First-principles data

cyclo[C(CHCH)CCHCHCH] adsorbed on Ir(211) was studied in r²SCAN+rVV10//rev-vdW-DF2 (remark: the same calculation in rev-vdW-DF2 missed its lab check), where its formation energy (against CH4(g) and H2(g)) equals 6.41 eV. Within TASK on r²SCAN geometries, F-43m InAs with [Sc_In] = 1.1×10²¹ cm⁻³ (6.25% of In sites) (neutral dopants in a periodic supercell, lattice constants fixed at the undoped r2SCAN+rVV10 values, without SOC) (remark: not checked against measurements) is found to have a mean energy of the Sc d level in the conduction band (above the valence band edge) of 3.00 eV, a bottom of the Sc d level in the conduction band (above the valence band edge) of 2.22 eV, a top of the Sc d level in the conduction band (above the valence band edge) of 4.36 eV, a filling of the Sc d level in the conduction band of 0.0 % and a share on Sc of the Sc d level in the conduction band of 46 %. Within LAK on r²SCAN geometries, an O atom (bonded to 2 In and 2 Zn; 3.76 Å from the defect) at interstitial H (charge +1; as a hydroxyl; nearest metals Ga at 2.5 Å, Zn at 2.6 Å, In at 2.7 Å, In at 2.9 Å and In at 3.1 Å) in amorphous In-Ga-Zn-O (In:Ga:Zn = 3:1:1) (remark: such values missed their lab check; a learned potential made the glass) is found to have a quadrupole coupling C_Q of ¹⁷O of -4.36 MHz. Within optB88-vdW//rev-vdW-DF2, the reaction NH2NH* → NHNH* + H* on Ru(10-15) (remark: the same calculation in rev-vdW-DF2 missed its lab check) is found to have an activation barrier from the adsorbed reactant of 0.87 eV. Within LAK on r²SCAN geometries, a Zn atom (bonded to 4 O; to 5 O without the defect; 2.10 Å from the defect) at an O vacancy holding two H (charge +2; as one H on metal and a hydroxyl; the missing O was bonded to 3 In and 1 Zn; nearest metals In at 2.0 Å, Zn at 2.1 Å, In at 2.3 Å, In at 2.7 Å and Ga at 3.1 Å) in amorphous In-Ga-Zn-O (In:Ga:Zn = 4:2:3) (remark: such values missed their lab check; a learned potential made the glass) is found to have a quadrupole coupling C_Q of ⁶⁷Zn of -28.9 MHz. A Ga atom (neighbours O at 1.80, 1.83, 1.87 and 1.96 Å; nearest metal Ga at 2.96 Å; 2.59 Å from the defect) at interstitial H (charge 0; as H on metal; nearest metals Zn at 1.6 Å, Ga at 2.6 Å, Zn at 3.2 Å, Ga at 3.4 Å and In at 3.4 Å) in amorphous In-Ga-Zn-O (In:Ga:Zn = 1:2:1) was studied in HSE06 on r²SCAN geometries (remark: a learned potential made the glass; the structure isn't a minimum in HSE06; this form is never the stable one in HSE06), where its net s spin on the atom (in its PAW sphere) equals -0.001 electrons, its net p spin on the atom (in its PAW sphere) equals -0.002 electrons and its net d spin on the atom (in its PAW sphere) equals 0.000 electrons. Within r²SCAN ΔSCF on r²SCAN+rVV10 geometries, a surface O atom (bonded to 2 Al, and to Si of the adsorbate; 0.3 Å above the adsorbate-free surface's top heavy atom) beside intact adsorbed SiF4 on bare (0001) surface of α-Al2O3 (adsorbate coverage of 0.73 per nm²) (remark: its lab check passed, but had no case like this; partly dissociated, with a bond stretched by over 18%; a bond of the surface opens) is found to have a core-level O 1s binding energy (from the vacuum level of the adsorbate-free surface, calibrated to one measured line) of 537.64 eV, a core-level O 1s binding-energy shift (relative to the substrate's own line) of 2.30 eV, an initial-state part of the O 1s shift (relative to the substrate's own line) of 1.84 eV and a final-state (screening) part of the O 1s shift (relative to the substrate's own line) of 0.46 eV. Within B2GP-PLYP-D3(BJ)//ωB97X-D3(BJ), gaseous NbF4⁻ (singlet, anion of: niobium tetrafluoride) is found to have an electronic energy of the triplet relative to the singlet of 0.37 eV. Within r²SCAN ΔSCF, Al on Zn's site in wurtzite ZnO (space group P63mc) (charge +1, atom: O with 1 Al at 1.79 Å and 3 Zn at 2.05 to 2.06 Å, 1.8 Å from the defect) (remark: such values missed their lab check) is found to have a core-level O 1s binding-energy shift (relative to the perfect crystal) of 1.01 eV, an initial-state part of the O 1s shift (relative to the perfect crystal) of 0.76 eV and a final-state (screening) part of the O 1s shift (relative to the perfect crystal) of 0.25 eV. Pca21-phase Hf0.5Zr0.5O2 with silicon on 3.12% of its cation sites and charge-uncompensated vacancies on 3.12% of its O sites (relaxed lattice parameters and positions (zero stress), one Zr16Hf15SiO62 SQS, no configurational averaging) was studied in HSE06 (remark: not checked against measurements), where its mean static permittivity (at fixed strain) equals 23.3, its mean optical permittivity equals 4.85, its static permittivity along the long axis a (at fixed strain) equals 20.3, its static permittivity along b (at fixed strain) equals 24.0 and its static permittivity along the polar axis c (at fixed strain) equals 25.6. Within ωB97M-V//ωB97X-D3(BJ), the gas-phase dissociation SnCl2(CO)⁻ (in loosely held pieces) → SnCl(CO)⁻ + Cl (remark: not checked against measurements) is found to have a dissociation energy at 0 K of 4.12 eV. Within HSE06 on r²SCAN geometries, a Zn atom (bonded to 4 O at 1.88 to 2.02 Å) in reduced-density amorphous InGaZnO4 (ρ = 5.53 g cm⁻³) (pristine structure from quench run 4) (remark: such values missed their lab check; a learned potential made the glass) is found to have a quadrupole coupling C_Q of ⁶⁷Zn of -19.9 MHz. P replacing Zr in zircon (ZrSiO4) (each chemical potential set to the energy per atom of the pure element) was studied in HSE06 (remark: a hybrid suits this metal reservoir poorly; not checked against measurements), where its formation energy with Fermi level in mid gap equals 9.98 eV, its most stable charge with Fermi level in mid gap equals -1 e, its formation energy with Fermi level at valence band top (charge +1) equals 7.74 eV, its formation energy with Fermi level at valence band top (charge -1) equals 13.21 eV, its formation energy with Fermi level at valence band top (charge -2) equals 19.37 eV and its formation energy with Fermi level at valence band top (charge -3) equals 25.59 eV. The reaction O-[C4H12NSi]* + Hf(NMe2)4 → O-Hf(NMe2)3* + [C4H12NSi]NMe2 (Hf(NMe2)4 = tetrakis(dimethylamido)hafnium) at a full inhibitor layer of bis(dimethylamino)dimethylsilane (bound by SiMe2(NMe2)2 + H* → SiC4H12N* + C2H7N; 1.7 per nm²) on a-HfO2 with an OH site density of 6.7 sites/nm² (lateral cell area: 1.19 nm²) was studied in r²SCAN+rVV10 (remark: an unconfirmed saddle; one patch of a glass that a learned potential made; other bonds change too), where its Bader charge of the reacting O atom at the transition state equals -1.59 e, its Bader charge of the reacting Si atom at the transition state equals 3.03 e, its Bader charge of the reacting Hf atom at the transition state equals 2.48 e and its Bader charge of the reacting N atom at the transition state equals -1.24 e. Within r²SCAN ΔSCF on r²SCAN+rVV10 geometries, a surface Si atom (bonded to 4 Si, and to Ru of the adsorbate; 0.8 Å below the adsorbate-free surface's top heavy atom) beside reacted RuO4 (split into Ru (on Si), 2 × OH (with H from the slab, on Si) and 2 × O (on Si)) on hydrogen-passivated Si(111) surface with one H per outermost Si atom (adsorbate coverage of 0.87 per nm²) (remark: its lab check passed, but had no case like this; other products may be lower) is found to have a core-level Si 2p3/2 binding energy (from the vacuum level of the adsorbate-free surface, calibrated to one measured line) of 103.40 eV, a core-level Si 2p3/2 binding-energy shift (relative to the substrate's own line) of -0.59 eV, an initial-state part of the Si 2p3/2 shift (relative to the substrate's own line) of -0.68 eV and a final-state (screening) part of the Si 2p3/2 shift (relative to the substrate's own line) of 0.09 eV. Within HSE06, Al replacing Si in disilicon dinitride oxide (space group Cmc2_1) (charge +1, spin 1, about C1 symmetry, nucleus: Al with 1 O at 1.67 Å and 3 N at 1.79 to 1.90 Å, part of the defect, 1.88 Å from the atom with the most spin) (remark: the sign means little, as η is near 1) is found to have a quadrupole coupling eQVzz/h of ²⁷Al of -11.8 MHz and a field-gradient asymmetry η of 0.90. The band of the bend of OH bonded to Si (the 3rd highest in wavenumber of 4 such; one mode per cell) at the reacting site after the step O-H* + O-MoCl4* → (O)2MoCl3* + HCl (earlier: MoCl5 binds at O-H and loses Cl as HCl) on a-SiO2 terminated by OH at an areal density of 4.1 nm⁻² (lateral cell size 1.5 nm²) was studied in rev-vdW-DF2 (remark: not checked against measurements; one small patch, and a learned potential made the glass; the product may have lower forms), where its infrared intensity (per cell, field normal to the surface) equals 20 km/mol. the gas-phase ion-pair formation e⁻ + YHCl2 → YHCl⁺ + Cl⁻ + e⁻ was studied in PBE0-D3(BJ)//ωB97X-D3(BJ) (remark: not checked against measurements), where its thermochemical threshold energy at 0 K equals 8.16 eV. Within rev-vdW-DF2, the dissociation of Ta(NH)I2* into Ta(NH)I* and I* on N-terminated ε-TaN(10-11) (remark: this method puts whole depositions too far uphill) is found to have a reaction energy (each species adsorbed separately) of -0.10 eV. Zn(C2H5)2 + CH3OH → Zn(C2H5)(CH3O) + C2H6 (gas-phase protonolysis) was studied in transition-state theory with Eckart tunneling on CCSD(T)//ωB97X-D3(BJ) (remark: the same calculation in ωB97M-V missed its lab check on rates; its basis overbinds saddles with such heavy atoms, so the barrier is probably too low), where its log10 of the rate constant in cm³ molecule⁻¹ s⁻¹ (100 °C, high-pressure limit) equals -21.9, its log10 of the rate constant in cm³ molecule⁻¹ s⁻¹ (200 °C, high-pressure limit) equals -20.4, its log10 of the rate constant in cm³ molecule⁻¹ s⁻¹ (300 °C, high-pressure limit) equals -19.3 and its log10 of the rate constant in cm³ molecule⁻¹ s⁻¹ (400 °C, high-pressure limit) equals -18.5. Within r2SCAN, F-43m InAs containing 6.6×10²⁰ cm⁻³ of Sn_In defects (3.7% of In sites) (neutral dopants in a periodic supercell, lattice constants fixed at the undoped r2SCAN+rVV10 values, without SOC) (remark: not checked against measurements) is found to have a calculated band gap of the undoped host of 0.128 eV. Ta-substituted R3m InGaZnO4 (Ga-site fraction 6.25%, dopant density 7.7×10²⁰ cm⁻³) (host crystal with unmixed Ga and Zn layers at its undoped r2SCAN lattice constants, regularly spaced neutral dopants, without spin-orbit effects) was studied in TASK on r²SCAN geometries (remark: not checked against measurements), where its band velocity relative to the undoped band's (corrected for the array's band folding, at the Fermi surface) equals 0.95, its spectral weight kept by the unfolded band (at the Fermi surface) equals 93 %, its share of the band on Ta (at the Fermi surface) equals 4.2 % and its share of the band on the replaced atom before doping (at the Fermi surface) equals 1.2 %. SiGe (F-43m) with Bi on 6.25% of the Si sites (1.5×10²¹ cm⁻³) (ordered alloy, periodic array of neutral dopants, at the undoped r2SCAN lattice, no spin-orbit coupling) was studied in LAK on r²SCAN geometries (remark: not checked against measurements), where its energy of the conduction valley at L relative to the band edge (undoped host) equals 0.450 eV. Within r²SCAN-D4//ωB97X-D3(BJ), the gas-phase dissociation SiF3(NHMe) → SiF2(NHMe) + F (remark: not checked against measurements) is found to have a bond dissociation energy at 0 K of 6.82 eV. Within collision theory for hard spheres 5 Å across, the gas-phase reaction Rh(acac) + SiH4 → RhH(SiH3)(acac) (acac: acetylacetonate) (remark: not checked against measurements; no saddle was found, and the real rate may be far lower; needs a change of spin, so may be far slower; may be far slower at low pressure) is found to have a log10 of an upper bound on the rate constant in cm³ molecule⁻¹ s⁻¹ (100 °C, singlet path, high-pressure limit) of -9.4, a log10 of an upper bound on the rate constant in cm³ molecule⁻¹ s⁻¹ (200 °C, singlet path, high-pressure limit) of -9.3, a log10 of an upper bound on the rate constant in cm³ molecule⁻¹ s⁻¹ (300 °C, singlet path, high-pressure limit) of -9.3 and a log10 of an upper bound on the rate constant in cm³ molecule⁻¹ s⁻¹ (400 °C, singlet path, high-pressure limit) of -9.2. Within PBE0-D3(BJ), the gas-phase reaction WO2(OEt)2 → WO2(OEt) + OEt is found to have a W-O distance to the leaving ligand in the reactant of 1.856 Å, a total Wiberg-Mayer bond order to the leaving ligand of 0.91, a relaxed force constant of the bond that breaks of 446 N/m, a Bader charge on the leaving ligand in the reactant of -0.52 e and an electronic dissociation energy to unrelaxed fragments of 469 kJ/mol. the hcp-Re (31-43) twin GB was studied in PBEsol with spin–orbit coupling + Landauer transport (remark: the same calculation in r2SCAN missed its lab check), where its specific resistance equals 1.58 fΩ m², its mean electron reflection probability equals 60.4 % and its Landauer conductance per area equals 0.3826 ×10¹⁵ S/m². Within r²SCAN on r²SCAN+rVV10 geometries, P in place of N at the 180° domain wall on (11-20) in wurtzite AlN (the armchair inversion boundary, charge 0, one defect per 107 Å² of wall, wall moving held flat) (remark: not checked against measurements) is found to have a barrier for the wall to step through the defect (easier direction) of 1.850 eV, a barrier for the wall to step through the defect (harder direction) of 1.850 eV, a highest overall climb for the wall to pass the defect (easier direction) of 2.248 eV, a highest overall climb for the wall to pass the defect (harder direction) of 2.248 eV and a barrier for the same area of wall without the defect of 2.048 eV. Within ωB97X-D3(BJ), gaseous C2F3⁻ (singlet, anion of: trifluorovinyl radical) is found to have a zero-point energy of 0.417 eV, a lowest harmonic wavenumber of 241 cm-1 and a highest harmonic wavenumber of 1675 cm-1. Within PBEsol, a periodic stack of TiO2 and ZrO2 (001) layers sharing one rutile lattice (5 and 1 cation planes in turn, stress-free, space group Cmcm) (remark: not checked against measurements; the rutile cell can't hold a distortion that may lower it) is found to have a lowest zone-center optical phonon (36-atom cell, no LO-TO splitting) of 24 cm-1 and a highest zone-center optical phonon (36-atom cell, no LO-TO splitting) of 794 cm-1. Within optB88-vdW//PBE0-D3(BJ), the gas-phase reaction Al(CH3CH(CH3)O)Cl2 → AlHCl2 + CH3C(CH3)O (remark: the same calculation in ωB97M-V missed its lab check on main-group barriers; the saddle lies below the separated products) is found to have an activation enthalpy at 298 K (one step) of 102.9 kJ/mol. Within ωB97M-V//ωB97X-D3(BJ), gaseous FeCl2(CO)2⁺ (sextet, cation of: dicarbonyldichloroiron) (remark: a ground state's spin is unsure) is found to have an electronic energy of the quartet relative to the sextet of 0.29 eV.